Computed values

With PBEsol ΔSCF on r2SCAN+rVV10 geometries, we obtain for a surface C atom (bonded to 3 H, and to N of the adsorbate; 1.9 Å above the adsorbate-free surface's top heavy atom) beside reacted N2O (turned into CH3N2O (with CH3 from the slab, on Si)) on CH₃-functionalized α-cristobalite SiO₂(101) with 4.9 Si–CH₃ sites/nm² (surface coverage 0.61 nm⁻²) (remark: its lab check passed, but had no case like this; other products may be lower) a C 1s core-electron binding energy (CEBE) from the adsorbate-free substrate's vacuum level on a scale anchored to one measured line of 291.18 eV.